{"formula": "β-Si3N4(0001) surface terminated with 6.0 NH2 and 6.0 NH per nm²", "case": "band of the wag of NH2 bonded to Hf and Si (mixed with the twist of NH2 bonded to Hf and Si; the highest in wavenumber of 3 such; one mode per cell) at the reacting site after the step N-H* + HfCl4 → N-HfCl3* + HCl, simulation cell of 1.5 nm²", "xc": "r²SCAN+rVV10", "remark": "the product may have lower forms", "weight of the assigned motion in the band [%]": 65}
{"formula": "OH-terminated α-Al2O3(0001) with 15.3 bridging OH nm⁻²", "case": "band of the Al-O stretch of OH bonded to two Al (mixed with the bend of OH bonded to two Al; the lower in wavenumber of 2 such; one mode per cell) at the reacting site after the step O-H* + Hf(MeCp)2Me(OMe) → O-Hf(MeCp)2(OMe)* + CH4, simulation cell of 1.4 nm²", "xc": "r²SCAN+rVV10", "remark": "the product may have lower forms; less sure, as it couples to atoms that were held", "weight of the assigned motion in the band [%]": 31}
{"formula": "amorphous SiO2 surface model (OH coverage = 4.1 nm⁻²)", "case": "band of the bend of CH bonded to two C and Hf (mixed with the C-C stretch of CH bonded to two C and Hf; the 3rd highest in wavenumber of 6 such; 2 modes per cell) at the reacting site before the step O-H* + (O)2Hf(C5H5)(NMe2)* → (O)3Hf(C5H5)* + HNMe2 (earlier: HfCp(NMe2)3 binds at O-H and loses NMe2 as HNMe2, then the grafted group loses NMe2 as HNMe2 to another O-H), simulation cell of 1.5 nm²", "xc": "r²SCAN+rVV10", "remark": "one small patch, and a learned potential made the glass", "weight of the assigned motion in the band [%]": 78}
{"formula": "Si(100)-(2×1) with the dangling bond of each dimer atom saturated by H", "case": "band of the rock of CH3 bonded to C (mixed with the rock of CH2 bonded to two C; rock of CH2 bonded to C and Si; one mode per cell) at the reacting site after the step Si-H* + Si(nPr)Cl3 → Si-Si(nPr)Cl2* + HCl, simulation cell of 1.2 nm²", "xc": "r²SCAN+rVV10", "remark": "the product may have lower forms", "weight of the assigned motion in the band [%]": 31}
{"formula": "Ru(0001) with no preadsorbed species", "case": "band of the skeletal bend at C bonded to O and Ru (mixed with the skeletal bend at Ru bonded to C and 9 Ru; 2 modes per cell) at the reacting site after the step Ni(CO)4 → Ni(CO)3* + CO*, simulation cell of 1.0 nm²", "xc": "r²SCAN+rVV10", "remark": "the product may have lower forms", "weight of the assigned motion in the band [%]": 73}